Computed values

| crystal | symmetry | system | functional | remark | result | measured |
|---|---|---|---|---|---|---|
| HfPdSi | P2_1/m | (010) facet, 3.9 Å film | r²SCAN | - | calculated energy band gap 0.2 eV | - |
| Sr4Ag | R-3m | - | BEEF-vdW | - | electronic density of states near the Fermi level (within about 0.4 eV) 1.032 states/eV per atom | - |
| Ti12ZnGa3 | P4/mmm | neutral v_Ti center (site 2 of 5), 32-atom cell | GGA-PBEsol | - | electronic density of states near the Fermi level (within about 0.4 eV) 1.106 states/eV per atom | - |
| Ni11AgZnSb3 | P4mm | - | r²SCAN | - | lattice parameter a 3.800 Å; lattice parameter c 14.05 Å | - |
| YTl2GaI6 | R3 | neutral Y_Tl center (site 1 of 2), 30-atom cell | r²SCAN | - | total magnetic moment per cell 2 μ_B; highest spin magnetic moment among all atomic sites 0.411 μ_B | - |
| Ta2Mo3 | R-3m | - | optB86b-vdW | doubtful: it includes the strain energy of another functional's geometry | formation energy -0.2 eV/atom | - |
| KTlSe2 | I4/mcm | (100) facet, 12.0 Å film | HSE | - | calculated energy band gap 2.2 eV | - |
| Ta2O5 | Pmmn | Ta-site vanadium, 12.5% V | HSE | - | calculated largest energy gap near the Fermi level 3.204 eV; calculated E_LUMO − E_HOMO 3.204 eV | undoped Ta2O5 (phase not stated): band gap = 3.85 eV (crystalline) |
| Zn5SSe3Te | R3m | - | LMBJ | - | calculated largest energy gap near the Fermi level 1.744 eV; calculated E_LUMO − E_HOMO 1.744 eV | - |
| L21 ZrCo2Al | - | (110) facet, 6.4 Å film | GGA-PBEsol | - | average nearest-neighbour interatomic distance 2.499 Å; film thickness (nucleus to nucleus) 4.380 Å; smallest interatomic separation 2.418 Å | - |
| InAl3PAs3 | P3m1 | (11-20) facet, 8.1 Å film | N12 | - | ionization potential 5.1 eV | - |
| ScPbIO6 | P312 | (11-20) facet, 8.1 Å film | r²SCAN | - | surface energy σ 1.1 J/m^2 | - |
| Ba3SrN2FBr | Pm | - | HSE | - | average volume per atom 25 Å³/atom | - |
| MnFe2Co4Pd2 | P3m1 | Ga_Co center (next to 9 Co and 3 Pd), 25% Ga | PBEsol+DMFT | - | highest long-lived on-site d-electron moment in the paramagnetic (PM) phase 2.888 μ_B; largest instantaneous d-electron local moment 3.227 μ_B | - |
| TlHfS2Cl | P21/m | (100) surface, 16.0 Å film | MS1 | - | ionization potential 5.9 eV | - |
| Mn2Fe2Co | Fmmm | (010) facet, 7.9 Å film | MEAM (force field) | - | surface energy σ 2.0 J/m^2 | - |